Calculated properties

According to r2SCAN on HSE06 geometries, the Ti–Y complex (Ti_{Hf}–Y_{Hf}) in ferroelectric orthorhombic hafnium oxide (charge 0, spin 1/2, about C1 symmetry, nucleus: O with 2 Hf at 2.13 to 2.25 Å, 1 Ti at 2.15 Å and 1 O at 2.25 Å, with the most spin) (remark: a lower, rearranged state exists; the electron may be partly the host's own) has a ¹⁷O nuclear quadrupole coupling e²Qq/h of -8.11 MHz and a ∫(ρ↑ − ρ↓) dV over the atom's Voronoi cell of 0.553 electrons.